Calculated properties

Sc₃InS₆ (space group R3)
functional: HSE06
ΔH_f: -1.74 eV per atom

MoAs₂S (space group P-1)
functional: r2SCAN
ΔH_f: -0.44 eV per atom